Calculated properties

Si dangling bond (backed by two O and one Si) with B in place of the Si near the interface of SiO2 on Si(110), in the amorphous SiO2, 1.4 Å away from interface 1
functional: DFT-r2SCAN
remark: one site in one model; not checked against measurements
passivation reaction energy (negative if exothermic) exchanging atoms with α-rhombohedral B and Si (Fermi level at mid-gap of Si): -0.93 eV

HfN (Fm-3m), Na migration by the vacancy mechanism, on Hf's site, paired with a vacancy of Hf, rich limits set by the pure elements or spontaneous vacancies, ignoring other compounds
functional: PBEsol on r²SCAN geometries
remark: the same calculation in r2SCAN missed its lab check; diffusion in real samples may be far faster
Hf-rich activation energy for diffusion via equilibrium vacancies: 6.17 eV
N-rich activation energy for diffusion via equilibrium vacancies: 4.27 eV

a-InGaZnO (In:Ga:Zn = 2:1:1), Ga atom (bonded to 4 O at 1.84 to 1.86 Å), undefected host, quenched structure no. 3
functional: LAK on r²SCAN geometries
remark: such values missed their lab check; a learned potential made the glass
⁷¹Ga C_Q: -10.1 MHz

gaseous CaH2, name: calcium dihydride
functional: binary-encounter-Bethe (BEB) theory on Hartree-Fock orbitals with an ωB97M-V threshold
remark: not checked against measurements
total ionization cross section at an incident electron energy of 10 eV: 0.729 Å²
total ionization cross section at an incident electron energy of 12 eV: 1.90 Å²
total ionization cross section at an incident electron energy of 15 eV: 3.29 Å²
total ionization cross section at an incident electron energy of 20 eV: 4.72 Å²
total ionization cross section at an incident electron energy of 30 eV: 5.83 Å²
total ionization cross section at an incident electron energy of 50 eV: 5.89 Å²

a-InGaZnO (In:Ga:Zn = 10:1:1), In atom (bonded to 4 O; to 5 O without the defect; 3.84 Å from the defect) at an O vacancy (charge +2; the missing O was bonded to 3 In; nearest metals In at 1.9 Å, In at 2.2 Å, In at 2.6 Å, In at 3.5 Å and In at 3.7 Å)
functional: HSE06 on r²SCAN geometries
remark: such values missed their lab check, which had only other elements; a learned potential made the glass; the structure isn't a minimum in HSE06; includes a lasting rearrangement of the glass
¹¹⁵In C_Q: -315 MHz

perovskite (SrTiO3)_8 cell with 1 O missing and Ca occupying 1 of the Ti positions, most stable configuration found, fully relaxed, P1 symmetry, pseudocubic a ≤ b ≤ c
functional: r²SCAN+rVV10
remark: not checked against measurements; the cell is polar, so this may be a frozen ferroelectric's response; omits the quantum motion that keeps real SrTiO3 non-polar; includes local shifts around the defects
point-charge polarization with formal ionic charges: 11.9 μC cm⁻²

a-HfO2 slab with 6.7 surface OH per nm², reaction MoO2Cl2 → MoO2Cl* + Cl* at a full inhibitor layer of trimethoxy(propyl)silane (bound by Si(nPr)(OMe)3 + H* → SiC5H13O2* + CH4O; 2.5 per nm²), supercell area 1.19 nm², p_gas = 10 Pa
functional: transition-state theory on r²SCAN+rVV10
remark: not checked against measurements; from a constrained structure, not a true saddle; one patch of a glass that a learned potential made; the top may be a constrained point on the way into the layer; with estimated vibrations
Arrhenius activation energy for reaction from the adsorbed state (400 °C): 0.20 eV
log10 of the pre-exponential factor for the reaction from the adsorbed state in s⁻¹ at 400 °C: 12.2
log k (base 10, k in s⁻¹) for the surface reaction from the adsorbed state at 400 °C: 10.7
log10 of forward reaction events per site per second at 400 °C, disregarding the reverse reaction: 0.3

reaction Mo((CH3)3CN)2(N(CH3)2)2* → Mo((CH3)3CN)(N(CH3)2)2* + (CH3)3CN* on Si-terminated Mo3Si(110)
functional: rev-vdW-DF2
remark: this method puts whole depositions too far uphill
reaction energy E_rxn, non-interacting separate adsorbates: -0.78 eV

perovskite SrTiO3 with 2 N for O and 1 O vacancy in 8 formula units, lowest arrangement found, stress-free, space group Pm, pseudocubic axes a ≤ b ≤ c
functional: PBEsol on r²SCAN+rVV10 geometries
remark: not checked against measurements
mean Born dynamical charge of strontium in the a direction: 2.51 e
average Sr Born charge Z* parallel to b: 2.60 e
⟨Z*_cc⟩ of Sr: 2.48 e
mean Born dynamical charge of titanium in the a direction: 6.73 e
average Ti Born charge Z* parallel to b: 6.35 e
⟨Z*_cc⟩ of Ti: 6.77 e

methyl-terminated amorphous SiO2 with residual OH (2.8 Si-CH3 and 1.4 OH per nm²), a model of SiOCH, trimethoxy(propyl)silane adsorbed, cell footprint 1.45 nm²
functional: HSE06-D3(BJ)//r²SCAN+rVV10
remark: not checked against measurements; one patch of a glass that a learned potential made; the slab may have a lower form
energy of molecular adsorption, with negative values meaning bound: -1.11 eV

CoSi2 (Fm-3m), free-standing 1.88 nm thick (110) film, 10 atomic layers, 300 K, current along [1-10]
functional: PBEsol on rescaled r²SCAN geometries
remark: not checked against measurements
G_ball/W (ΔE_F = -0.2 eV): 16.7 G₀/nm
G_ball/W (ΔE_F = -0.1 eV): 16.2 G₀/nm
G_ball/W (ΔE_F = +0.1 eV): 16.1 G₀/nm
G_ball/W (ΔE_F = +0.2 eV): 15.2 G₀/nm

CrCp2 adsorbed on bare Cu(111), 1.14 intact molecules per nm²
functional: r²SCAN+rVV10
shortest adsorbate-surface H(ads)···Cu(surf) contact (non-bonded): 2.71 angstrom
largest Cr-C bond length change, adsorbed minus free molecule: 0.052 angstrom

substrate-free ZrO2 film with a thickness of 6 cation layers, cut parallel to the (100) plane of the polar Pca21 crystal, c as the polar axis, biaxial strain of -3%, no adsorbates
functional: r²SCAN+rVV10
remark: not checked against measurements
mean metal–ligand bond distance ⟨d⟩ in metal layer 1 numbered from the surface and averaged over the two faces: 2.038 angstrom
mean metal–ligand bond distance ⟨d⟩ in metal layer 2 numbered from the surface and averaged over the two faces: 2.107 angstrom
mean metal–ligand bond distance ⟨d⟩ in metal layer 3 numbered from the surface and averaged over the two faces: 2.121 angstrom

the reaction HF* + O* → OH* + F* on Rh(111)
functional: harmonic transition-state theory on optB88-vdW//rev-vdW-DF2
remark: the same calculation in rev-vdW-DF2 missed its lab check on barriers
log10 of the reverse rate constant in s⁻¹ at 300 °C, per site at unit coverages: 13.1

gas-phase FeH(CO)4 fragmentation yielding FeH(CO)3 and CO
functional: r²SCAN-D4//ωB97X-D3(BJ)
remark: not checked against measurements
BDE at 0 K: 1.67 eV

a free-standing (-111) film of 2 cation layers cut from monoclinic (P21/c) Hf0.5Zr0.5O2, Hf and Zr in alternate planes, bare
functional: LDA on r²SCAN+rVV10 geometries
remark: not checked against measurements
surface energy σ (mean of both faces): 1.31 J/m^2
energy difference E − E_m (m: bulk monoclinic P21/c phase): 900.4 meV per cation
absolute vacuum-level difference between the two surfaces: 0.06 eV

SiH3OC(CH3)(CHC(CH3)(O)) adsorbed on the Mo (111) facet
functional: optB88-vdW//rev-vdW-DF2
remark: the same calculation in rev-vdW-DF2 missed its lab check on binding energies; a lower, chelated state may have been missed
ΔG of adsorption at 200 °C and a pressure of 10 Pa, harmonic adsorbate model: -2.25 eV
ΔG of adsorption at 300 °C and a pressure of 10 Pa, harmonic adsorbate model: -1.93 eV
ΔG of adsorption at 400 °C and a pressure of 10 Pa, harmonic adsorbate model: -1.62 eV

the gas-phase reaction Pt(CO)4 → Pt(CO)3 + CO
functional: a collision-limit estimate on ωB97M(2)//PBE0-D3(BJ)
remark: not checked against measurements
log10(k∞,max/s⁻¹) at 200 °C: 11.5
log10(k∞,max/s⁻¹) at 300 °C: 12.6

the aqueous cleavage of the Si-O bond of Si(OSiH3)3-OSiH3 (a cluster model of SiO2) by HF, 3 further explicit waters, etchant at 1 mol/L, associative path
functional: ωB97M-V/C-PCM//B3LYP-D4
remark: this method missed its lab check
overall free-energy barrier ΔG‡ (25 °C, largest climb from the reactants or any earlier minimum): 77.7 kJ/mol
log10(k_Eyring/s⁻¹) per bond at 25 °C with 1 mol/L etchant: -0.8

amorphous InGaZnO4 of low density (5.53 g/cm³), Ga atom (bonded to 4 O; 2.94 Å from the defect) at interstitial H (charge -1; as a hydroxyl; nearest metals In at 2.5 Å, In at 2.7 Å, Ga at 2.9 Å, In at 3.0 Å and Ga at 3.0 Å)
functional: LAK on r²SCAN geometries
remark: such values missed their lab check; a learned potential made the glass; it may ionize in a larger cell; metals trap two of the electrons, and in HSE06 such forms are almost never as stable as charge +1
⁷¹Ga C_Q: -7.9 MHz

two-atom system of uncharged Na and Au in free space, projectile: Au, target: Na at rest, energy: lab frame, scattering: classical, potential: repulsive part, state: lowest found
functional: scalar-relativistic r²SCAN
remark: not checked against measurements
S_n at 957 eV: 678 eV Å²
S_n at 2870 eV: 1220 eV Å²
S_n at 9568 eV: 2100 eV Å²
S_n at 28703 eV: 3140 eV Å²

wz-AlN:Ga,Lu with 4.17% Ga and 4.17% Lu as percentages of all cation sites, 0 GPa, Al44Ga2Lu2N48 quasirandom supercell, single configuration
functional: r²SCAN+rVV10
remark: not checked against measurements
lattice constant a: 3.132 angstrom
lattice parameter c: 5.005 angstrom

SiH2SiH2 adsorbed on the Si-precovered (12.8 nm⁻²), Co/Si-terminated (100) surface of CoSi, 1.17 nm² of surface per periodic cell
functional: rev-vdW-DF2
remark: the surface itself rearranges
nearest-neighbour distance from adsorbate Si to surface Si: 2.35 angstrom
Si-H bond length of the adsorbed species: 1.50 angstrom
intra-adsorbate Si–Si bond length: 2.37 angstrom

SiF3-NH2 (silicon nitride cluster model) + H2O at the first intermediate of H3PO4-assisted Si-N cleavage in aqueous solution, 3 further explicit waters, etchant at 1 mol/L, associative path; at this point: adduct
functional: ωB97M-V/SMD//B3LYP-D4
Wiberg bond order between the central Si and the leaving N: 0.74
IAO charge on the central Si atom: 2.00 e
intrinsic atomic orbital (IAO) charge of the departing nitrogen: -1.00 e
Wiberg bond order of the new Si–O bond: 0.56